| Crystal | Space group | System | Functional | Remark | Result |
|---|---|---|---|---|---|
| a-Si:H with 10 at.% H (H12Si108 model) | - | one HF molecule, guest in the most stable position of one cell, its centre 2.22 Å from the nearest atom of the empty glass, nearest guest–host pair H–H at 1.47 Å | PBE0-D3(BJ) on r²SCAN+rVV10 geometries | not checked against measurements; a learned potential made the glass; for the intact gas, which may also react with the glass | energy of solution from the gas phase (negative if energetically favourable) -0.23 eV |
| Rh1 Si1 | Pnma | boron trapped by the rhodium vacancy, B coordination: 3 Si + 2 Rh, vacancy E_f included, reference states: α-B (rhombohedral) and pure Rh | RPBE on rescaled r²SCAN geometries | not checked against measurements | E_sol (no ZPE) 3.55 eV |
| N1 V2 | P-31m | aluminum replacing nitrogen, lowest-energy inequivalent site | RPBE on r²SCAN geometries | not checked against measurements | E_sol(Al) vs. bulk Al and N2 6.39 eV |
| Mo1 N1 | Pnma | silicon replacing nitrogen | RPBE on r²SCAN geometries | not checked against measurements; the perfect host can distort, which makes this less sure | E_sol(Si) vs. bulk Si and N2 3.39 eV |
| Al1 Ti1 | P4/mmm | boron trapped by the titanium vacancy, B coordination: 4 Ti + 8 Al, vacancy E_f included, reference states: α-B (rhombohedral) and pure Ti | PBEsol on rescaled r²SCAN geometries | not checked against measurements; run without spin, though r2SCAN would give the crystal moments | E_sol (no ZPE) 1.67 eV |
| Hf1 N1 | Fm-3m | titanium replacing hafnium, chemical potentials bounded by the elemental phases or spontaneous vacancy formation, competing compounds not considered | optB86b-vdW on r²SCAN geometries | not checked against measurements | Ti impurity formation energy in the Hf-rich limit, referenced to bulk Ti -0.29 eV; Ti impurity formation energy in the N-rich limit, referenced to bulk Ti -1.95 eV |
| Al1 Ni1 | Pm-3m | tantalum replacing aluminum | PBEsol on r²SCAN geometries | not checked against measurements | dissolution energy of Ta with elemental bulk Ta and Al as reference states 1.31 eV |
| an extra Ca atom in organosilicate glass (SiCOH) with one methyl group to three Si | - | charge +1, Fermi level at mid-gap, mean over cells' lowest sites | HSE06 on r²SCAN geometries | not checked against measurements; the glass is a bond-switching model | solution energy relative to a free calcium atom -2.18 eV |
| amorphous SiOCN with 11% H (modelled as Si40O40N18C10H14) | - | one He atom, at one cell's lowest site, centred 2.91 Å from the nearest atom of the undisturbed glass, closest contact He to H 2.92 Å | rev-vdW-DF2 on r²SCAN+rVV10 geometries | not checked against measurements; the glass is a bond-switching model | energy of solution from the gas phase (negative if energetically favourable) -0.06 eV |
| Si2 Ta1 | P6_222 | ruthenium replacing tantalum, chemical potentials bounded by the elemental phases or spontaneous vacancy formation, competing compounds not considered | RPBE on r²SCAN geometries | not checked against measurements | Ru impurity formation energy in the Ta-rich limit, referenced to bulk Ru 0.68 eV; Ru impurity formation energy in the Si-rich limit, referenced to bulk Ru -0.66 eV |
| amorphous hydrogenated silicon carbonitride (a-SiCN:H) containing 39 at.% hydrogen (Si36N22C28H54 model) | - | one CH4 molecule, guest in the most stable position of one cell, its centre 2.33 Å from the nearest atom of the empty glass, nearest guest–host pair H–H at 2.15 Å | rev-vdW-DF2 on r²SCAN+rVV10 geometries | not checked against measurements; the glass is a bond-switching model | energy of solution from the gas phase (negative if energetically favourable) -0.15 eV |
| organosilicate glass (SiCOH) with CH3/Si = 1 (Si22C22O33H66 model) | - | one H2O molecule, lowest-energy site in one cell, centered 1.33 Å from the nearest atom of the pristine glass, shortest contact H–O 1.87 Å | r²SCAN+rVV10 | not checked against measurements; the glass is a bond-switching model | energy of solution from the gas phase (negative if energetically favourable) -0.58 eV; solution-energy zero-point correction ΔE_ZPE 0.09 eV |
| amorphous SiO2 | - | one HF molecule, at one cell's lowest site, centred 2.63 Å from the nearest atom of the undisturbed glass, closest contact H to O 1.73 Å | r²SCAN on r²SCAN+rVV10 geometries | not checked against measurements; a learned potential made the glass | energy of solution from the gas phase (negative if energetically favourable) -0.34 eV |
| Ti2CN | I41/amd | Mo on Ti's site, an ordered alloy | RPBE on r²SCAN geometries | not checked against measurements | dissolution energy of Mo with elemental bulk Mo and Ti as reference states 2.22 eV |
| Ru1 Si1 | Pm-3m | sulfur trapped by the silicon vacancy, S coordinated by 8 Ru and 5 Si, vacancy formation energy included, S referenced to S2 gas and removed Si to elemental Si | RPBE on rescaled r²SCAN geometries | not checked against measurements | E_sol (no ZPE) 2.01 eV; heat of solution with the ZPE correction calculated in r2SCAN 2.03 eV |
| interstitial Li in amorphous Zr2Al2O7 | - | in charge state +1, E_F = (E_VBM + E_CBM)/2, averaged over the most favourable site per cell | r²SCAN | not checked against measurements; a learned potential made the glass | solution energy relative to bulk Li -2.26 eV; solution energy relative to a free lithium atom -3.84 eV |
| organosilicate glass (SiCOH) with one methyl group to three Si (modelled as Si30C10O55H30) | - | one He atom, at one cell's lowest site, centred 2.87 Å from the nearest atom of the undisturbed glass, closest contact He to H 2.88 Å | r²SCAN+rVV10 | not checked against measurements; the glass is a bond-switching model | energy of solution from the gas phase (negative if energetically favourable) -0.03 eV; solution-energy zero-point correction ΔE_ZPE 0.02 eV |
| Si2 Ti1 | Fddd | nickel replacing silicon, chemical potentials bounded by the elemental phases or spontaneous vacancy formation, competing compounds not considered | RPBE on r²SCAN geometries | not checked against measurements | Ni impurity formation energy in the Ti-rich limit, referenced to bulk Ni 0.23 eV; Ni impurity formation energy in the Si-rich limit, referenced to bulk Ni 1.00 eV |
| amorphous Si4O5N2 network | - | one HCl molecule, lowest-energy site in one cell, centered 2.81 Å from the nearest atom of the pristine glass, shortest contact H–O 1.69 Å | r²SCAN+rVV10 | not checked against measurements; a learned potential made the glass; for the intact gas, which may also react with the glass | energy of solution from the gas phase (negative if energetically favourable) -0.22 eV; solution-energy zero-point correction ΔE_ZPE 0.06 eV |
| amorphous HfSiO4 network | - | one He atom, lowest-energy site in one cell, centered 3.15 Å from the nearest atom of the pristine glass, shortest contact He–O 3.15 Å | PBE0-D3(BJ) on r²SCAN+rVV10 geometries | not checked against measurements; a learned potential made the glass | energy of solution from the gas phase (negative if energetically favourable) -0.06 eV |
| Si1 Ti1 | Pnma | oxygen trapped by the titanium vacancy, O coordinated by 1 Si and 2 Ti, vacancy formation energy included, O referenced to O2 gas and removed Ti to elemental Ti | r²SCAN+rVV10 on rescaled r²SCAN geometries | not checked against measurements | E_sol (no ZPE) 1.08 eV; heat of solution with the ZPE correction calculated in r2SCAN 1.10 eV |
| interstitial In in amorphous InGaZnO4 | - | in charge state +3, E_F = (E_VBM + E_CBM)/2, averaged over the most favourable site per cell | r²SCAN | not checked against measurements; a learned potential made the glass | solution energy relative to bulk In -2.68 eV; solution energy relative to a free indium atom -5.08 eV |
| N1 Ti2 | P4_2/mnm | silver replacing nitrogen | r²SCAN | not checked against measurements | E_sol(Ag) vs. bulk Ag and N2 9.30 eV |
| amorphous AlN network | - | one Ar atom, lowest-energy site in one cell, centered 1.45 Å from the nearest atom of the pristine glass, shortest contact Ar–Al 2.47 Å | r²SCAN+rVV10 | not checked against measurements; a learned potential made the glass; bonds of the glass change; counted from a lower form of the glass | energy of solution from the gas phase (negative if energetically favourable) 2.74 eV; solution-energy zero-point correction ΔE_ZPE 0.04 eV |
| CuAl2 | I4/mcm | Zn on Al's site, rich limits set by the pure elements or spontaneous vacancies, ignoring other compounds | PBEsol on r²SCAN geometries | not checked against measurements | Zn impurity formation energy in the Cu-rich limit, referenced to bulk Zn 0.10 eV; Zn impurity formation energy in the Al-rich limit, referenced to bulk Zn 0.36 eV |
| Co1 Si1 | P2_13 | interstitial fluorine atom, ground-state configuration, F adjacent to 2 Si and 2 Co, for HF reacting to give dissolved F and free H2 | PBEsol on rescaled r²SCAN geometries | not checked against measurements | E_sol (no ZPE) 5.66 eV; heat of solution with the ZPE correction calculated in r2SCAN 5.62 eV |
| amorphous ZrO2 network | - | one H2 molecule, lowest-energy site in one cell, centered 2.15 Å from the nearest atom of the pristine glass, shortest contact H–O 1.98 Å | r²SCAN on r²SCAN+rVV10 geometries | not checked against measurements; a learned potential made the glass; for the intact gas, which may also react with the glass | energy of solution from the gas phase (negative if energetically favourable) 0.46 eV |
| Ni1 Si1 | Pnma | hydrogen trapped by the nickel vacancy, 1 Ni and 1 Si around the H atom, energy to form the vacancy counted, H2 gas as the H source, removed Ni placed in a pure Ni reservoir | r²SCAN | not checked against measurements | E_sol (no ZPE) 2.76 eV; zero-point-corrected energy of solution ΔE_sol 2.81 eV |
| interstitial Cu in amorphous MgSiO3 | - | in charge state +2, E_F = (E_VBM + E_CBM)/2, averaged over the most favourable site per cell | DD-PBE0 on r²SCAN geometries | not checked against measurements; a learned potential made the glass; the glass settled further in some cells | solution energy relative to a free copper atom -1.73 eV |
| Al3 Sc1 | Pm-3m | silver replacing scandium | PBEsol on r²SCAN geometries | not checked against measurements | dissolution energy of Ag with elemental bulk Ag and Sc as reference states 2.77 eV |
| interstitial Ca in amorphous Si4O5N2 | - | in charge state +2, E_F = (E_VBM + E_CBM)/2, averaged over the most favourable site per cell | r²SCAN+rVV10 on r²SCAN geometries | not checked against measurements; a learned potential made the glass | solution energy relative to bulk Ca -1.85 eV; solution energy relative to a free calcium atom -4.08 eV |
| hydrogenated amorphous carbon (a-C:H, 36 at.% H, C96H54 cell) | - | one NO molecule, lowest-energy site in one cell, centered 2.84 Å from the nearest atom of the pristine glass, shortest contact N–H 2.58 Å | PBE0-D3(BJ) on r²SCAN+rVV10 geometries | not checked against measurements; the glass is a bond-switching model; the search can miss sites where the gas takes an electron or reacts | energy of solution from the gas phase (negative if energetically favourable) -0.31 eV |